Computed values

* Re on W's site in amorphous Ni55W45, mean over sites: DFT-r2SCAN (remark: a learned potential made the glass) Bader charge of Re -0.29 e, Bader volume of Re 16.9 Å³, magnetic moment of Re 0 μB, distance from Re to its nearest atom 2.51 Å